First-principles data

hR24-tungsten triboride in R-3m; optB88-vdW; density of states within about 0.2 eV of the Fermi energy 0.105 states/eV per atom
MgPt2Al in I4/mmm; r²SCAN+SOC; density of states within about 0.2 eV of the Fermi energy 0.231 states/eV per atom; average Fermi velocity 9.830 10⁵ m/s